First-principles data

[rev-vdW-DF2] cleavage of C2H2* to 2 CH* on Al/Co-terminated CoAl(110) at 4.4 CO nm⁻² precoverage, 0.91 nm² cell: C-C distance in the transition state (breaking bond) = 2.15 Å, magnitude of the transition state's imaginary frequency (rigid slab) = 303 cm-1, net Bader charge on the adsorbate in the transition state = -1.98 e, zero-point correction to the forward barrier = -0.08 eV
[rev-vdW-DF2] reaction CCHCHCHC* → CHCHCHC* + C* on Ru/Si-terminated CsCl-type RuSi(110) precovered with 14.4 Si per nm², 0.97 nm² cell (remark: the barrier may be too high, as the path starts above the reactants' lowest state; the surface itself rearranges; the layer rearranges into a higher form than its reference, and a lower one may exist): C-C distance in the transition state (breaking bond) = 2.43 Å, magnitude of the transition state's imaginary frequency (rigid slab) = 226 cm-1, net Bader charge on the adsorbate in the transition state = -4.71 e, zero-point correction to the forward barrier = -0.08 eV